orthorhombic ordered Sc<sub>3</sub>Al<sub>0.5</sub>Ga<sub>0.5</sub>O [Fmmm] by HSE06 → calculated energy band gap 0.0 eV
trigonal Mg<sub>2</sub>BeCd<sub>3</sub>S<sub>6</sub> [P3m1] by PBEsol → harmonic mean of the directional hole effective masses 0.494 m_0, G<sub>H</sub> 16.97 GPa, E<sub>VRH</sub> 46.71 GPa, elastic stiffness c11 82.98 GPa, elastic stiffness c12 50.61 GPa
tetragonal CClN [I4mm] by LDA → min. optical phonon freq. at Γ (imag. as negative) 141.5 cm-1
orthorhombic BaCr<sub>2</sub>O<sub>5</sub> [Pmmn], +3% axial strain in the [001] direction by HSE06 → calculated energy band gap 2.8 eV
tetragonal FeTi<sub>2</sub>Si<sub>2</sub> [P4/mbm] by PET-OMat-S (machine-learned potential) → elastic stiffness c44 130.6 GPa, polycrystalline Poisson's ratio ν (Hill average) 0.255, isotropic aggregate V<sub>P</sub> 7.367 km s⁻¹, isotropic aggregate V<sub>S</sub> 4.228 km s⁻¹, Debye temperature derived from elastic moduli 580.5 K
trigonal KFeO<sub>6</sub>Br [P312], external pressure of 5 GPa by PBEsol → volume 13 Å3/atom
tetragonal BeCN<sub>2</sub> [I-42d], (001) plane strained biaxially by +1.5% by r2SCAN → volume 10 Å3/atom
orthorhombic V<sub>2</sub>CuGe [Ama2] by r2SCAN → volume 13 Å3/atom